DFT results

MoNb5Sb2 (P-4m2) (reaction: uptake_H2) was studied in the RPA on a reaction (on r2SCAN's orbitals), where its RPA energy release (−ΔE) for the H2 uptake reaction equals 0.24 eV per molecule.